compound & case & functional & remark & result \\
\hline
Σ75 (7-51)[11-2] symmetric tilt grain boundary in CsCl-type NiAl & - & PBEsol & not checked against measurements; the cut leaves faces that lie above the crystal's plain ones; may depend on the cell's size & work of separation 3.10 J/m² \\
gas-phase reaction Ta(vinyl)Cl4 → TaCl4 + vinyl & - & a collision-limit estimate on ωB97M(2)//PBE0-D3(BJ) & not checked against measurements & log10 of an upper bound on the high-pressure rate constant in s⁻¹ (200 °C) -10.8; log10 of an upper bound on the high-pressure rate constant in s⁻¹ (300 °C) -5.7; log10 of an upper bound on the high-pressure rate constant in s⁻¹ (400 °C) -2.1 \\
OH⁻-induced Ge–O bond breaking in the oxidized-SiGe model compound Ge(OH)2F-OSiH3 in water & 3 further explicit waters, etchant at 1 mol/L, associative path & ωB97M-V/SMD//B3LYP-D4 & this method missed its lab check & Gibbs energy barrier at 25 °C (largest rise from the reactants or any minimum reached first) 52.3 kJ/mol; log10 of the Eyring rate per bond in s⁻¹ (25 °C, 1 mol/L of etchant) 3.6 \\
aqueous half-reaction [Ir(NH3)5(H2O)]⁴⁺ + e⁻ ⇌ [Ir(NH3)5(H2O)]³⁺ & - & r2SCAN-D4/SMD//B3LYP-D4 with no outer waters and a literature proton hydration energy & the same calculation in ωB97M-V/SMD missed its lab check; the method's mean absolute error on like measurements is 0.26 V & standard reduction potential vs SHE 2.56 V \\